Calculated properties

Compound; Space group; System; Functional; Remark; Result
PtSn4; Ccce; r2SCAN structure, axes c < a < b; LAK; -; mean Fermi velocity 7.01 ×10⁵ m/s
HfO₂(1̄11) (monoclinic, hydroxylated, terminal OH 2.3/nm², bridging OH 2.3/nm²); -; band of the O-H stretch of weakly hydrogen-bonded OH bonded to Hf (one mode per cell) at the reacting site before the step (O)2HfCl2* + H2O → (O)2HfCl(OH)* + HCl (earlier: HfCl4 binds at O-H and loses Cl as HCl, then the grafted group loses Cl as HCl to another O-H), 1.3 nm² surface cell; DFT-PBEsol; "not checked against measurements; rough, from few k-points"; infrared intensity (per cell, summed over both in-plane directions) 310 km/mol
a-SiO₂ with a surface OH coverage of 4.1 per nm²; -; "reaction O-[C4H12NSi]* + MoF6 → O-MoF5* + [C4H12NSi]F at a full inhibitor layer of bis(dimethylamino)dimethylsilane (bound by SiMe2(NMe2)2 + H* → SiC4H12N* + C2H7N; 2.1 per nm²), less one molecule per cell,, 1.45 nm² supercell, gas pressure 10 Pa"; transition-state theory on r²SCAN+rVV10; "not checked against measurements; its electronic state is in doubt; one patch of a glass that a learned potential made; the reference layer relaxed to a lower form; the slab has a lower form; with estimated vibrations"; "log10 of the net rate per site in s⁻¹, ignoring competing reactions (250 °C) -13.9; log10 of the net rate per site in s⁻¹, ignoring competing reactions (400 °C) -10.7; log10 of the net rate per site in s⁻¹, ignoring competing reactions (550 °C) -8.6"
an O vacancy with added H near the interface of amorphous SiO2 on amorphous InGaZnO4; -; 5.6 Å into the amorphous SiO2 from interface 1; DFT-HSE06; "one site in one model; shallow levels aren't counted; the passivant doesn't stay bonded at the defect; its depth differs with its charge"; "stable charge with the Fermi level at the VBM of amorphous InGaZnO4 3 e; stable charge with the Fermi level at the CBM of amorphous InGaZnO4 1 e"
reaction cyclo[C(CH2CH3)CH2CH2CHCH]* → EtCpH* + H* on Ru(0001); -; EtCpH: 1-ethylcyclopentadiene; harmonic transition-state theory on rev-vdW-DF2; this method missed its lab check on barriers; "log10 of the forward rate constant in s⁻¹ (200 °C) 9.9; log10 of the forward rate constant in s⁻¹ (300 °C) 10.5; log10 of the forward rate constant in s⁻¹ (400 °C) 11.0; log10 of the backward rate constant in s⁻¹ (300 °C, per site at unit coverages) 5.9"
elemental silicon; -; iron at a substitutional site (Fe_{Si}), charge 0, spin 2, about Cs symmetry, nucleus: Si with 4 Si at 2.34 to 2.36 Å, 3.87 Å from the atom with the most spin, mean of 2 alike; DD-PBE0 on HSE06 geometries; the isotropic part lacks core polarization; "isotropic ²⁹Si hyperfine coupling a -4.28 MHz; axial ²⁹Si hyperfine coupling b (A∥ = a + 2b) -0.85 MHz"
substitutional N at the O site in low-density amorphous InGaZnO₄ (ρ = 5.24 g/cm³); -; in place of an O atom that was bonded to two Zn (2.02, 2.04 Å) and two In (2.22, 2.23 Å); HISS; "a learned potential made the glass; not checked against measurements, and a related check on crystals missed; a single hole may be bound too weakly; one site in one model"; "transition level below conduction band (0/-1) 1.55 eV; transition level above valence band (0/-1) 1.99 eV"
CH₃OH adsorbed on a (111) rhodium surface already carrying 1.9 acetylacetonate groups per square nanometer; -; 1.57 nm² cell, acac: acetylacetonate; rev-vdW-DF2; -; "net Bader charge on the adsorbate 0.07 e; work function change on adsorption -0.22 eV; highest harmonic wavenumber of the adsorbate 3220 cm-1"
unsupported ultrathin film of rutile-phase TiO₂ (P42/mnm) consisting of 4 cation planes parallel to (110); -; 2×1 slab, coverage of 1 H₂O per 38 Å² on each face; r²SCAN+rVV10; this method missed its lab check; "surface energy (mean of both faces, relative to the crystal and free H2O at 0 K) 0.41 J/m²; energy change from the bare film (per H2O taken up, negative if favorable) -1.009 eV"
the C11b MoSi2(110) / about 10 Å of melt-quenched TaN / C11b MoSi2(110) junction; -; the lowest in energy of 3 small samples, listed from the bottom up, close-packed rows parallel; RPBE; "the same calculation in r2SCAN missed its lab check; a learned potential made the glass"; "rigid work of separation (at the weakest rigid cut) 3.33 J/m²; relaxed work of separation (at the weakest rigid cut) 2.10 J/m²; rigid work of separation (between the lower MoSi2 and the TaN) 3.95 J/m²; rigid work of separation (between the TaN and the upper MoSi2) 3.33 J/m²"
MoO₂Cl₂ on clean Pt(111); -; not dissociated, surface concentration 0.94E14 cm-2; vdW-DF2; partly dissociated, with a bond stretched by over 18%; shortest bond from adsorbate Mo to surface Pt 2.63 Å
indium zinc oxide (amorphous, 1 In per 3 Zn); -; "O atom (neighbours Zn at 1.95 Å (which has 4 O), Zn at 2.07 Å (4 O), Zn at 2.08 Å (4 O), In at 2.11 Å (5 O); 2.44 Å from the defect) at an O vacancy (charge 0; the missing O was bonded to 3 In and 1 Zn; nearest metals In at 2.0 Å, In at 2.0 Å, In at 2.7 Å, Zn at 2.7 Å and Zn at 2.9 Å), 1 eV line broadening, absolute energy scale set by the measured peak of ZnO"; r²SCAN with half a core hole; "not checked against measurements; a learned potential made the glass; it may ionize in a larger cell"; "peak cross-section of the O K-edge absorption (1st of 2 peaks) 1.35 Mb; peak cross-section of the O K-edge absorption (2nd of 2 peaks) 0.48 Mb"
bare molybdenum(110); -; "reaction Mo(PhEt)2 → Mo(PhEt)* + PhEt* (Mo(PhEt)2 = bis(ethylbenzene)molybdenum) at a full inhibitor layer of aniline (bound by aniline → C6H6N* + ½ H2; 2.6 per nm²), 1.54 nm² supercell, gas pressure 10 Pa"; transition-state theory on r²SCAN+rVV10; "not checked against measurements; from a constrained structure, not a true saddle; its electronic state is in doubt; the inhibitors move aside, over an unknown barrier; with estimated vibrations"; "log10 of the prefactor of the reaction from the adsorbed state in s⁻¹ (250 °C) 13.7; log10 of the rate constant of the reaction from the adsorbed state in s⁻¹ (250 °C) -47.7"
the second transition state in the aqueous cleavage of the Si-Si bond of SiH(OSiH3)(SiH3)-SiH3 (a cluster model of silicon's native oxide) by water; -; "3 further explicit waters, in pure water, associative path; at this point: H transfer"; ωB97M-V/SMD//B3LYP-D4; -; "Si-Si Wiberg bond order (bond to the leaving group) 0.94; intrinsic atomic orbital charge on the central Si 0.77 e; intrinsic atomic orbital charge on the leaving Si 0.33 e"
HfCp2Cl2 adsorbed on β-Si3N4(0001) with 6.0 NH2 and 6.0 NH per nm²; -; not dissociated, surface concentration 0.67E14 cm-2; RPBE-D3//r²SCAN+rVV10; not checked against measurements; adsorption energy (negative if bound) -0.81 eV
CuAl; C2/m; randomly located copper vacancy defects (V_Cu), mean over directions with stationary atoms, defect-to-lattice-site ratio 3.0:100, or 6% of the copper positions; PBEsol + Kubo-Greenwood; not checked against measurements; "residual resistivity 7.8 μΩ cm; residual resistivity per defect concentration 2.6 μΩ cm per % of sites"
DEA reaction of an isolated Pt(PF₃) molecule yielding Pt⁻ and neutral PF₃; -; -; r²SCAN-D4//ωB97X-D3(BJ); "not checked against measurements; includes a large, rough spin-orbit shift"; thermochemical threshold energy at 0 K 1.15 eV